| compound | system | theory | remark | result |
|---|---|---|---|---|
| unsupported 6-cation-layer slab model of the rutile (P42/mnm) GeO<sub>2</sub> (110) surface | 2 Y_Ge and 1 V_O in a bare 2×1 cell of 36 Å², dopants in the first subsurface cation layer | r2SCAN+rVV10 | not checked against measurements | mean effective coordination number (ECoN) of Y 6.05; average Y bond length 2.264 Å; mean net atomic charge of Y from Bader analysis 2.26 e; closest Y···Y contact distance 3.56 Å; minimum distance between Y and the oxygen vacancy 1.23 Å; mean Δ(bond vector) far from dopants 0.01 Å |
| isolated slab with 6 metal-atom layers built from bulk P21/c ZrO<sub>2</sub> in the (001) orientation | 2 Y_Zr and 1 V_O in a bare 2×1 cell of 54 Å², dopants in the first subsurface cation layer | r2SCAN+rVV10 | not checked against measurements; includes a lasting rearrangement of the host | mean effective coordination number (ECoN) of Y 5.95; average Y bond length 2.288 Å; mean net atomic charge of Y from Bader analysis 2.25 e; closest Y···Y contact distance 4.85 Å; minimum distance between Y and the oxygen vacancy 2.09 Å; mean Δ(bond vector) far from dopants 0.02 Å |
| a free-standing (110) film of 6 cation layers cut from rutile (P42/mnm) TiO2 | 2×1 cell, bare, doped with 1 Y for Ti and 1 interstitial H per 38 Å² cell, dopants in the second cation layer | r2SCAN+rVV10 | not checked against measurements | mean effective coordination number (ECoN) of Y 5.6; average Y bond length 2.174 Å; mean net atomic charge of Y from Bader analysis 2.23 e; shortest d(Y–H) 2.53 Å; mean Δ(bond vector) far from dopants 0.01 Å |